DFT results

- Ba4Ag2Ga intermetallic (space group R-3m, #166): r²SCAN plasma frequency 2.43 eV, rms Fermi velocity 3.72 ×10⁵ m/s, resistivity times mean free path 32.4 ×10⁻¹⁶ Ω m², lowest plasma frequency 2.40 eV, highest plasma frequency 2.44 eV, resistivity times mean free path along best axis 31.6 ×10⁻¹⁶ Ω m²
- 6H-perovskite Ir2ZrBa3O9: r²SCAN plasma frequency 0.27 eV, rms Fermi velocity 1.07 ×10⁵ m/s, resistivity times mean free path 764 ×10⁻¹⁶ Ω m², lowest plasma frequency 0.26 eV, highest plasma frequency 0.30 eV, resistivity times mean free path along best axis 718 ×10⁻¹⁶ Ω m²
- TbMgNi (space group Cmcm): r²SCAN plasma frequency 4.31 eV, rms Fermi velocity 4.86 ×10⁵ m/s, resistivity times mean free path 13.5 ×10⁻¹⁶ Ω m², lowest plasma frequency 3.84 eV, highest plasma frequency 4.73 eV, resistivity times mean free path along best axis 11.6 ×10⁻¹⁶ Ω m²
- Sc2Cr2C3 (scandium chromium carbide) (space group C2/m, #12): r²SCAN plasma frequency 2.11 eV, rms Fermi velocity 2.71 ×10⁵ m/s, resistivity times mean free path 31.0 ×10⁻¹⁶ Ω m², lowest plasma frequency 1.29 eV, highest plasma frequency 2.84 eV, resistivity times mean free path along best axis 17.3 ×10⁻¹⁶ Ω m²
- Y2PtAu intermetallic (space group Amm2, #38): r²SCAN plasma frequency 4.26 eV, rms Fermi velocity 5.35 ×10⁵ m/s, resistivity times mean free path 15.7 ×10⁻¹⁶ Ω m², lowest plasma frequency 3.37 eV, highest plasma frequency 4.82 eV, resistivity times mean free path along best axis 12.8 ×10⁻¹⁶ Ω m²
- NbAl (space group Cmmm): r²SCAN plasma frequency 5.48 eV, rms Fermi velocity 6.74 ×10⁵ m/s, resistivity times mean free path 11.8 ×10⁻¹⁶ Ω m², lowest plasma frequency 4.73 eV, highest plasma frequency 6.20 eV, resistivity times mean free path along best axis 9.99 ×10⁻¹⁶ Ω m²
- Mg5Zn (space group Amm2): r²SCAN plasma frequency 6.37 eV, rms Fermi velocity 9.78 ×10⁵ m/s, resistivity times mean free path 12.5 ×10⁻¹⁶ Ω m², lowest plasma frequency 5.96 eV, highest plasma frequency 6.91 eV, resistivity times mean free path along best axis 11.1 ×10⁻¹⁶ Ω m²
- PtV2S6 (platinum vanadium sulfide) (space group C2/m, #12): r²SCAN+rVV10 plasma frequency 1.17 eV, rms Fermi velocity 2.39 ×10⁵ m/s, resistivity times mean free path 95.6 ×10⁻¹⁶ Ω m², lowest plasma frequency 0.80 eV, highest plasma frequency 1.65 eV, resistivity times mean free path along best axis 54.7 ×10⁻¹⁶ Ω m²
- Mn2As3 (manganese arsenide) (space group C2/m, #12): r²SCAN plasma frequency 3.67 eV, rms Fermi velocity 5.93 ×10⁵ m/s, resistivity times mean free path 23.3 ×10⁻¹⁶ Ω m², lowest plasma frequency 2.99 eV, highest plasma frequency 4.45 eV, resistivity times mean free path along best axis 16.9 ×10⁻¹⁶ Ω m²
- ZrSc3C2Te2 (space group P3m1, #156): r²SCAN plasma frequency 2.97 eV, rms Fermi velocity 3.66 ×10⁵ m/s, resistivity times mean free path 21.6 ×10⁻¹⁶ Ω m², lowest plasma frequency 1.01 eV, highest plasma frequency 3.57 eV, resistivity times mean free path along best axis 15.1 ×10⁻¹⁶ Ω m²
- La3AlGe (lanthanum aluminum germanide) (space group Fmmm, #69): r²SCAN plasma frequency 2.31 eV, rms Fermi velocity 3.30 ×10⁵ m/s, resistivity times mean free path 33.1 ×10⁻¹⁶ Ω m², lowest plasma frequency 1.53 eV, highest plasma frequency 3.04 eV, resistivity times mean free path along best axis 21.7 ×10⁻¹⁶ Ω m²
- Sc3Ta3Ru10B4 (scandium tantalum ruthenium boride) (space group Amm2, #38): r²SCAN plasma frequency 3.25 eV, rms Fermi velocity 2.95 ×10⁵ m/s, resistivity times mean free path 15.1 ×10⁻¹⁶ Ω m², lowest plasma frequency 2.52 eV, highest plasma frequency 4.32 eV, resistivity times mean free path along best axis 8.76 ×10⁻¹⁶ Ω m²
- HoCoGe (holmium cobalt germanide) (space group Pnma, #62): r²SCAN plasma frequency 2.10 eV, rms Fermi velocity 1.80 ×10⁵ m/s, resistivity times mean free path 22.3 ×10⁻¹⁶ Ω m², lowest plasma frequency 1.72 eV, highest plasma frequency 2.51 eV, resistivity times mean free path along best axis 16.3 ×10⁻¹⁶ Ω m²
- SrScPt2Zn (space group I-4m2): r²SCAN plasma frequency 3.85 eV, rms Fermi velocity 5.39 ×10⁵ m/s, resistivity times mean free path 19.3 ×10⁻¹⁶ Ω m², lowest plasma frequency 3.54 eV, highest plasma frequency 4.41 eV, resistivity times mean free path along best axis 15.5 ×10⁻¹⁶ Ω m²
- Hf2InN (space group P63/mmc): r²SCAN plasma frequency 4.06 eV, rms Fermi velocity 5.57 ×10⁵ m/s, resistivity times mean free path 17.4 ×10⁻¹⁶ Ω m², lowest plasma frequency 3.75 eV, highest plasma frequency 4.21 eV, resistivity times mean free path along best axis 17.2 ×10⁻¹⁶ Ω m²
- Sc5IrPt2In2 intermetallic (space group P4/mbm, #127): r²SCAN plasma frequency 2.80 eV, rms Fermi velocity 3.09 ×10⁵ m/s, resistivity times mean free path 21.6 ×10⁻¹⁶ Ω m², lowest plasma frequency 2.78 eV, highest plasma frequency 2.84 eV, resistivity times mean free path along best axis 20.4 ×10⁻¹⁶ Ω m²
- FeNiPt6 intermetallic (space group P4/mmm, #123): r²SCAN plasma frequency 5.68 eV, rms Fermi velocity 4.42 ×10⁵ m/s, resistivity times mean free path 8.18 ×10⁻¹⁶ Ω m², lowest plasma frequency 5.67 eV, highest plasma frequency 5.68 eV, resistivity times mean free path along best axis 8.14 ×10⁻¹⁶ Ω m²
- EuBiSb (space group Cmcm): r²SCAN+rVV10 plasma frequency 4.20 eV, rms Fermi velocity 6.87 ×10⁵ m/s, resistivity times mean free path 22.6 ×10⁻¹⁶ Ω m², lowest plasma frequency 1.42 eV, highest plasma frequency 5.06 eV, resistivity times mean free path along best axis 14.5 ×10⁻¹⁶ Ω m²
- CaZn11Al (space group C2/m): r²SCAN plasma frequency 5.61 eV, rms Fermi velocity 9.61 ×10⁵ m/s, resistivity times mean free path 16.1 ×10⁻¹⁶ Ω m², lowest plasma frequency 4.80 eV, highest plasma frequency 6.83 eV, resistivity times mean free path along best axis 11.7 ×10⁻¹⁶ Ω m²
- VPd6Bi (space group P4/mmm): r²SCAN plasma frequency 3.04 eV, rms Fermi velocity 3.20 ×10⁵ m/s, resistivity times mean free path 18.5 ×10⁻¹⁶ Ω m², lowest plasma frequency 2.96 eV, highest plasma frequency 3.19 eV, resistivity times mean free path along best axis 17.8 ×10⁻¹⁶ Ω m²
- Y5Sb4Te (space group Immm, #71): r²SCAN+rVV10 plasma frequency 3.09 eV, rms Fermi velocity 7.19 ×10⁵ m/s, resistivity times mean free path 38.4 ×10⁻¹⁶ Ω m², lowest plasma frequency 2.84 eV, highest plasma frequency 3.36 eV, resistivity times mean free path along best axis 32.3 ×10⁻¹⁶ Ω m²
- TaSe5 (tantalum selenide) (space group Cmcm, #63): r²SCAN+rVV10 plasma frequency 3.52 eV, rms Fermi velocity 7.17 ×10⁵ m/s, resistivity times mean free path 30.3 ×10⁻¹⁶ Ω m², lowest plasma frequency 0.67 eV, highest plasma frequency 4.57 eV, resistivity times mean free path along best axis 19.5 ×10⁻¹⁶ Ω m²
- ordered Mg0.5Zn0.5Ga3 (space group P4/mmm, #123): r²SCAN plasma frequency 9.30 eV, rms Fermi velocity 13.8 ×10⁵ m/s, resistivity times mean free path 8.18 ×10⁻¹⁶ Ω m², lowest plasma frequency 8.96 eV, highest plasma frequency 9.47 eV, resistivity times mean free path along best axis 7.90 ×10⁻¹⁶ Ω m²
- La3NiCu3 intermetallic (space group C2/m, #12): r²SCAN plasma frequency 2.33 eV, rms Fermi velocity 2.77 ×10⁵ m/s, resistivity times mean free path 27.3 ×10⁻¹⁶ Ω m², lowest plasma frequency 1.86 eV, highest plasma frequency 2.92 eV, resistivity times mean free path along best axis 18.0 ×10⁻¹⁶ Ω m²